Q: What does LDA give for HgPbSSe (space group R3m, #160) (1 GPa)?
A: The volume is 23.0 Å³/atom.